First-principles data

Crystal & Space group & System & Method & Remark & Result \\
\hline
Al$_2$GeSe & I$\bar{4}$2d, tetragonal & sulfur replacing selenium, 1 in 10 & HSE & doubtful: it includes the strain energy of another functional's geometry & ΔE$_{sub}$ -0.13 eV \\
CdZn$_2$Se$_3$(010) & Cc, monoclinic & 12.3 Å film & HSE & - & calculated direct band gap 2.414 eV \\
B$_7$N$_4$P$_3$ & Cm, monoclinic & 2D form, 2 layers & r²SCAN+D3(BJ) & doubtful & IP 4.36 eV \\
In3Te & P4/mmm & (110) surface, 5.6 Å film & r²SCAN & - & surface energy γ 0.28 J/m^2 \\